At the r²SCAN+rVV10 level, Bi on Sb's site in AlSb in F-43m shows a bismuth Bader net charge at a total defect charge of 0 of -1.68 e.

According to TASK on r²SCAN+rVV10 geometries, a shorted capacitor of wurtzite Al0.67Sc0.33N (0001) on Pt(111) and under Nb-ended NbN(111) (8 cation planes thick, ordered alloy with zigzag chains of the rarer cation, fcc Pt and rock-salt NbN strained to fit the film, abrupt single-domain model) (remark: not checked against measurements; the top electrode is strained by up to 5.0%; a band edge is near the Fermi level in r2SCAN+rVV10, so carriers may spill into the film; such voltages were far off in lab checks, mostly with the wrong sign) has a built-in voltage Vbi (top minus bottom electron barrier, D = 0) of -1.40 V.

At the r²SCAN+rVV10 level, carbon-doped t-HfO2 (P42/nmc), anion-site dopant fraction 1.56%, compensating oxygen-vacancy fraction 1.56% of O sites (Hf32CO62 cell at its equilibrium lattice parameters) (remark: the tetragonal cell is distorted, and is tetragonal only on average; the cell is held, and may deform if free; the atoms moved further after the cell was relaxed, which leaves some stress) shows an effective polar phonon wavenumber of 220 cm⁻¹.

According to transition-state theory on rev-vdW-DF2//r²SCAN+rVV10, the ligand transfer F* + SiHCl(CH3)2 → H* + SiFCl(CH3)2, which hands H to a top Al atom (originally bonded to 6 F) on six-coordinate site of α-AlF3(01-12) (cell area 1.92 nm²) (remark: r2SCAN+rVV10 missed its lab check on barriers; a higher saddle may lie on the way; a lower path may exist; the barrier may be largely the molecule's release from another site; the products lie above the transition state) has a log10 of the rate per vacant site in s⁻¹ for barrier crossing from the gas phase, 1 Torr and 150 °C of -1.5, a log10 of the rate per vacant site in s⁻¹ for barrier crossing from the gas phase, 1 Torr and 250 °C of -1.4, a log10 of the rate per vacant site in s⁻¹ for barrier crossing from the gas phase, 1 Torr and 350 °C of -1.2, a log10 of the rate constant (s⁻¹) from the adsorbed state at 150 °C of 0.6, a log10 of the rate constant (s⁻¹) from the adsorbed state at 250 °C of 2.7 and a log10 of the rate constant (s⁻¹) from the adsorbed state at 350 °C of 4.1.